Calculated properties

Ta3CN [P63mc]
functional: r2SCAN+rVV10
density ρ: 15.27 g/cm^3
formation energy with respect to competing phases: 109 meV per atom
cohesive energy per atom: 8.40 eV per atom
DOS at the Fermi level: 0.14 per eV per atom

MnO6Si2Sr [C2]
functional: r2SCAN+U
density ρ: 3.83 g/cm^3
formation energy with respect to competing phases: 81 meV per atom

STaW [P4/nmm]
functional: r2SCAN+rVV10
density ρ: 13.34 g/cm^3
formation energy with respect to competing phases: 227 meV per atom
cohesive energy per atom: 7.11 eV per atom
DOS at the Fermi level: 0.66 per eV per atom

I2O5 [P2_1/c]
functional: r²SCAN
density ρ: 5.04 g/cm^3
formation energy with respect to competing phases: -57 meV per atom
cohesive energy per atom: 2.61 eV per atom
observed: density = 4.98 g/cm³ (298 K)

F8GeHf [C2/c]
functional: r2SCAN+rVV10
density ρ: 5.12 g/cm^3
formation energy with respect to competing phases: 37 meV per atom
cohesive energy per atom: 5.10 eV per atom

KRhTlH7 [Cm]
functional: r²SCAN
density ρ: 4.07 g/cm^3
formation energy with respect to competing phases: 60 meV per atom
cohesive energy per atom: 2.58 eV per atom

BSnTi2 [R-3m]
functional: r²SCAN
density ρ: 6.12 g/cm^3
cohesive energy per atom: 5.21 eV per atom
DOS at the Fermi level: 0.62 per eV per atom

AsCdNdO [P4/nmm]
functional: PBE
density ρ: 7.03 g/cm^3
formation energy with respect to competing phases: -10 meV per atom

AgF8Ir [P42_12]
functional: PBE
density ρ: 3.37 g/cm^3
formation energy with respect to competing phases: 12 meV per atom
cohesive energy per atom: 3.30 eV per atom
DOS at the Fermi level: 0.52 per eV per atom

SrY2TiO6 [P21]
functional: r²SCAN
density ρ: 5.22 g/cm^3
formation energy with respect to competing phases: 78 meV per atom
cohesive energy per atom: 6.76 eV per atom

Ba2HoO6W [I4/mmm]
functional: r2SCAN+U
density ρ: 8.04 g/cm^3
formation energy with respect to competing phases: -14 meV per atom

NaCuTiS3 [Cmcm]
functional: r²SCAN
density ρ: 3.53 g/cm^3
formation energy with respect to competing phases: 24 meV per atom
cohesive energy per atom: 4.31 eV per atom
DOS at the Fermi level: 0.06 per eV per atom

Cu4NiO5 [C2/m]
functional: r²SCAN
density ρ: 6.67 g/cm^3
formation energy with respect to competing phases: 111 meV per atom
cohesive energy per atom: 4.17 eV per atom

ClNeO4Rb [P6_3mc]
functional: r²SCAN
density ρ: 2.74 g/cm^3
formation energy with respect to competing phases: 39 meV per atom
cohesive energy per atom: 2.53 eV per atom

NiGa3 [P-3m1]
functional: r²SCAN
density ρ: 6.97 g/cm^3
cohesive energy per atom: 3.51 eV per atom
DOS at the Fermi level: 0.37 per eV per atom

Fe2Pt [I4_1/amd]
functional: r²SCAN
density ρ: 12.69 g/cm^3
formation energy with respect to competing phases: 34 meV per atom
cohesive energy per atom: 5.22 eV per atom
DOS at the Fermi level: 0.64 per eV per atom